LaPdGaSi in R3m; PET-OMAD-S (machine-learned potential); lowest ω_opt(Γ) (< 0 if imaginary) 95.14 1/cm
TaHfWMo in F-43m; DFT (PBEsol); lowest ω_opt(Γ) (< 0 if imaginary) 157.6 1/cm; electron-phonon coupling strength λ 0.654; mean free path of electrons at room temperature 5.295 nm
VTaNbIr in F-43m, fixed TiTaNbIr cell; DFT (r2SCAN) (remark: doubtful); mean Fermi velocity ⟨v_F⟩ 2.328 10⁵ m/s
MgMoCu2 in P4/mmm; PET-OMat-S (machine-learned potential); bulk modulus B 116 GPa